At the r2SCAN+rVV10 level, V(110) in contact with baddeleyite-type ZrO2(−111) shows an interfacial distance of 1.28 Å.